1. monoclinic ZrO2 (space group P21/c), Nb(Zr)-Ge(Zr), in its lowest form at each charge: DFT (r2SCAN) (remark: the supercell may bias an open shell's anisotropy; not checked against measurements) dE_f/dε_∥ ((001) biaxial strain, tension positive, charge state -2, EF = E_VBM) -132 meV/%, slope of defect formation energy vs. tensile strain, uniaxial stress along [100], charge -2, Fermi level at the valence band edge -140 meV/%
2. m-HfO2, S(O)-S(O), in its lowest form at each charge: DD-r²SCAN (remark: the supercell may bias an open shell's anisotropy; not checked against measurements) dE_f/dε_∥ ((001) biaxial strain, tension positive, charge state -1, EF = E_VBM) -548 meV/%, slope of defect formation energy vs. tensile strain, uniaxial stress along [100], charge -1, Fermi level at the valence band edge -118 meV/%